DFT results

Calculations on NaGe3SbTe5 (space group Cm) with the study of doping limits (r²SCAN+rVV10, against HSE06's band edges) yield an n-type doping limit below the CBM of 0.632 eV. Calculations on CdHg4Te5 (space group I-4m2) with the study of doping limits (r²SCAN+rVV10, against HSE06's band edges) yield an n-type doping limit below the CBM of -0.56 eV and a p-type pinning energy relative to the VBM of -0.31 eV. Calculations on GeAs4Se7 (space group P-3m1) with the study of doping limits (r²SCAN+rVV10, against HSE06's band edges) yield an n-type doping limit below the CBM of 0.98 eV and a p-type pinning energy relative to the VBM of 0.40 eV. With the study of doping limits (r²SCAN, against HSE06's band edges), we obtain for Li3PS4 (space group Pmn2_1) an n-type doping limit below the CBM of 1.254 eV and a p-type pinning energy relative to the VBM of 0.68 eV. Calculations on Au4CdGe2S7 (space group Cc) with the study of doping limits (r²SCAN, against HSE06's band edges) yield an n-type doping limit below the CBM of 1.10 eV. With the study of doping limits (r²SCAN+rVV10, against HSE06's band edges), we obtain for SnZrSe4 (space group P-3m1) an n-type doping limit below the CBM of -0.41 eV. With the study of doping limits (r²SCAN, against HSE06's band edges), we obtain for ZnIn2SnSb4 (space group I-42m) an n-type doping limit below the CBM of -0.159 eV and a p-type pinning energy relative to the VBM of -0.11 eV. With the study of doping limits (r²SCAN+rVV10, against HSE06's band edges), we obtain for Ga2MgTe4 (space group I-4) an n-type doping limit below the CBM of 0.67 eV, a p-type pinning energy relative to the VBM of 0.70 eV and a lower of the n-type and p-type doping limits of 0.67 eV. Calculations on LiSr2ReO6 (space group I4/m) with the study of doping limits (r²SCAN, against HSE06's band edges) yield an n-type doping limit below the CBM of -1.17 eV, a p-type pinning energy relative to the VBM of 1.66 eV and a lower of the n-type and p-type doping limits of -1.17 eV. With the study of doping limits (r²SCAN+rVV10, against HSE06's band edges), we obtain for SnMgCu2Te4 (space group I-42m) an n-type doping limit below the CBM of 0.50 eV, a p-type pinning energy relative to the VBM of -0.02 eV and a max(n-type doping limit below CBM, p-type doping limit above VBM) of 0.50 eV. Calculations on Ga2InTe3 (space group C2/m) with the study of doping limits (r²SCAN+rVV10, against HSE06's band edges) yield an n-type doping limit below the CBM of 0.05 eV and a p-type pinning energy relative to the VBM of -0.39 eV. Calculations on rhombohedral B4C (space group R-3m) with the study of doping limits (r²SCAN, against HSE06's band edges) yield an n-type doping limit below the CBM of 2.40 eV and a p-type pinning energy relative to the VBM of 0.47 eV. With the study of doping limits (r²SCAN, against HSE06's band edges), we obtain for Ga4Ba3O9 (space group P-1) an n-type doping limit below the CBM of 0.05 eV and a p-type pinning energy relative to the VBM of 1.11 eV. Calculations on monoclinic MoY2O6 with the study of doping limits (r²SCAN, against HSE06's band edges) yield an n-type doping limit below the CBM of -0.04 eV and a p-type pinning energy relative to the VBM of 1.27 eV. With the study of doping limits (r²SCAN+rVV10, against HSE06's band edges), we obtain for layered monoclinic GeSe2 an n-type doping limit below the CBM of -0.10 eV and a p-type pinning energy relative to the VBM of 0.01 eV. Calculations on SnCdLi2S4 (space group Pmn2_1) with the study of doping limits (r²SCAN, against HSE06's band edges) yield an n-type doping limit below the CBM of 0.58 eV, a p-type pinning energy relative to the VBM of 1.01 eV and a max(n-type doping limit below CBM, p-type doping limit above VBM) of 1.01 eV. Calculations on KGe2N3 (space group Cmc2_1) with the study of doping limits (r²SCAN+rVV10, against HSE06's band edges) yield an n-type doping limit below the CBM of 0.05 eV, a p-type pinning energy relative to the VBM of 0.74 eV and a lower of the n-type and p-type doping limits of 0.05 eV. Calculations on Zn2GeTe4 (space group I-42m) with the study of doping limits (r²SCAN+rVV10, against HSE06's band edges) yield an n-type doping limit below the CBM of 0.082 eV and a p-type pinning energy relative to the VBM of 0.10 eV. With the study of doping limits (r²SCAN+rVV10, against HSE06's band edges), we obtain for SnCu2BaS4 (space group P3_121) an n-type doping limit below the CBM of 0.35 eV and a p-type pinning energy relative to the VBM of -0.03 eV. With the study of doping limits (r²SCAN+rVV10, against HSE06's band edges), we obtain for Zn2Ge2SbAs3 (space group C2) an n-type doping limit below the CBM of 0.21 eV, a p-type pinning energy relative to the VBM of -0.41 eV and a lower of the n-type and p-type doping limits of -0.41 eV. Calculations on PdCs2C2 (space group P-3m1) with the study of doping limits (r²SCAN, against HSE06's band edges) yield an n-type doping limit below the CBM of -0.10 eV and a p-type pinning energy relative to the VBM of 0.92 eV. Calculations on Li3BS3 (space group Pnma) with the study of doping limits (r²SCAN, against HSE06's band edges) yield an n-type doping limit below the CBM of 1.481 eV and a p-type pinning energy relative to the VBM of 0.70 eV. Calculations on SrBa2SeO6 (space group Fm-3m) with the study of doping limits (r²SCAN, against HSE06's band edges) yield an n-type doping limit below the CBM of 2.00 eV. With the study of doping limits (r²SCAN, against HSE06's band edges), we obtain for ZnCa2O3 (space group Cmc2_1) an n-type doping limit below the CBM of 0.24 eV. With the study of doping limits (r²SCAN, against HSE06's band edges), we obtain for chalcopyrite LiGaTe2 (space group I-42d) an n-type doping limit below the CBM of 0.85 eV, a p-type pinning energy relative to the VBM of 0.19 eV and a lower of the n-type and p-type doping limits of 0.19 eV. With the study of doping limits (r²SCAN, against HSE06's band edges), we obtain for LuGaN2 (space group Pna21) an n-type doping limit below the CBM of -0.14 eV and a p-type pinning energy relative to the VBM of 0.80 eV. Calculations on Ag6SiO8S (space group I4_1/amd) with the study of doping limits (r²SCAN, against HSE06's band edges) yield an n-type doping limit below the CBM of -0.51 eV and a p-type pinning energy relative to the VBM of -0.33 eV. With the study of doping limits (r²SCAN, against HSE06's band edges), we obtain for BiAlCdTe (space group R3m) an n-type doping limit below the CBM of -0.51 eV, a p-type pinning energy relative to the VBM of 0.19 eV and a max(n-type doping limit below CBM, p-type doping limit above VBM) of 0.19 eV. Calculations on orthorhombic Sb2Se3 (space group Pnma) with the study of doping limits (r²SCAN+rVV10, against HSE06's band edges) yield an n-type doping limit below the CBM of 0.33 eV, a p-type pinning energy relative to the VBM of 0.09 eV and a lower of the n-type and p-type doping limits of 0.09 eV. With the study of doping limits (r²SCAN+rVV10, against HSE06's band edges), we obtain for AgIn2SbTe2 (space group I-4m2) an n-type doping limit below the CBM of -0.19 eV, a p-type pinning energy relative to the VBM of 0.16 eV and a max(n-type doping limit below CBM, p-type doping limit above VBM) of 0.16 eV. With the study of doping limits (r²SCAN, against HSE06's band edges), we obtain for BaSb2B2O7 (space group R32) an n-type doping limit below the CBM of 0.04 eV and a p-type pinning energy relative to the VBM of 1.71 eV. Calculations on paratellurite (TeO2) with the study of doping limits (r²SCAN, against HSE06's band edges) yield an n-type doping limit below the CBM of 1.08 eV.